Computed values

Aurivillius-phase SrBi2Ta2O9 (Cmc21), W on Sr's site
functional: r²SCAN
Bader charge of the W atom in charge state +4: 3.07 e
Bader charge of the W atom in charge state +3: 2.75 e
Bader charge of the W atom in charge state +2: 2.34 e
Bader charge of the W atom in charge state +1: 2.09 e
Bader charge of the W atom in charge state 0: 1.76 e